DFT results

Compound  Symmetry  System  Theory  Remark  Result  measured
double S vacancy on adjacent sites of the same plane in free-standing monolayer 1T-HfS2  -  -  rev-vdW-DF2  a shallow level, mostly set by the cell's size; depends on the cell's size; such values missed their lab check  transition level above valence band (+2/+1) 0.63 eV; transition level below conduction band (+2/+1) 0.59 eV; transition level relative to the vacuum level (+2/+1) -5.88 eV; transition level above valence band (+1/0) 0.98 eV; transition level below conduction band (+1/0) 0.24 eV; transition level relative to the vacuum level (+1/0) -5.53 eV  -
GaP  -  Mg on the Ga site (Mg(Ga))  r2SCAN with HSE06 band edges + a hydrogenic model with r2SCAN's band mass  this method missed its lab check  transition level above valence band (0/-1) 0.06 eV; transition level below conduction band (0/-1) 2.20 eV  GaP (F-43m): defect level above the valence band = 60 meV (for Mg, acceptor, Ga site); GaP (zincblende, F-43m): defect level above the valence band = 0.0599 eV (for Mg, acceptor, Ga site)
vanadium on Mo's site beside an adatom of H in free-standing monolayer 2H-MoSe2  -  -  rev-vdW-DF2  the same atoms are lower as another defect; such values missed their lab check  transition level above valence band (0/-1) 1.75 eV; transition level below conduction band (0/-1) -0.26 eV; transition level relative to the vacuum level (0/-1) -3.78 eV  -
Si  -  Pt interstitial (Pt(i)), in its lowest form at each charge  DD-r2SCAN  -  transition level above valence band (+1/0) 0.03 eV; pressure coefficient of the transition level's height above the valence band (+1/0) -6 meV/GPa; pressure coefficient of the transition level's depth below the conduction band (+1/0) -11 meV/GPa  -
GaAs  -  Li on the Ga site (Li(Ga))  DFT-HSE06  spin-orbit coupling matters here, and is left out; may be too deep  transition level above valence band (-1/-2) 0.43 eV; transition level below conduction band (-1/-2) 0.92 eV  GaAs (F-43m): defect level above the valence band = 0.05 eV (for Li, acceptor, second of two levels)
ZrO2  P42/nmc  Cl on O's site  DD-RSH-CAM  this method missed its lab check  transition level above valence band (+1/-1) 5.83 eV; transition level below conduction band (+1/-1) 0.84 eV  -
B-Nb2O5  C2/c, No. 15  As interstitial (As(i))  DD-RSH-CAM  a lower state may be missing; an unsure finite-size correction; this method missed its lab check  transition level above valence band (+5/+3) 3.50 eV; transition level below conduction band (+5/+3) 1.47 eV  -
β-Ga2O3  C2/m, No. 12  vacancy–H complex (V(O)–H(i)), on the O site with 3 Ga neighbours at a mean 1.91 Å, net spin 0 μB at charge +3 and 1 μB at charge +2, in a metastable form at charge +3  HISS  it has rearranged away from the named sites; one charge is never the lowest (negative U); the pair isn't bound at some charges; this method missed its lab check  transition level above valence band (+3/+2) 3.02 eV; transition level below conduction band (+3/+2) 2.37 eV  -
HfO2  Pca21, No. 29  N–H complex (N(O)–H(i)), in its lowest form at each charge  DFT-r2SCAN  its two charges lie on unlike sites or axes; not checked against measurements  transition level above valence band (0/-2) 3.78 eV; pressure coefficient of the transition level's height above the valence band (0/-2) 13 meV/GPa; pressure coefficient of the transition level's depth below the conduction band (0/-2) -2 meV/GPa  -
single In interstitial in bond-switching amorphous SiO2 of ordinary density  -  mean over cells' lowest sites  PBEsol on r2SCAN geometries  not checked against measurements; the glass is a bond-switching model; inside a band  transition level above valence band (+3/+2) -0.43 eV; transition level above valence band (+2/+1) -0.40 eV  -
Si2ON2  Cmc21, No. 36  Mo interstitial (Mo(i))  DD-RSH-CAM  a lower state may be missing; less sure for a partly filled d or f shell; the host's gap may be too wide; this method missed its lab check  transition level above valence band (-1/-3) 6.84 eV; transition level below conduction band (-1/-3) 1.27 eV  -
Te on Se's site in free-standing monolayer 1T-SnSe2  -  -  r2SCAN+rVV10  such values missed their lab check  transition level above valence band (+2/0) -0.23 eV; transition level below conduction band (+2/0) 1.34 eV; transition level relative to the vacuum level (+2/0) -6.57 eV  -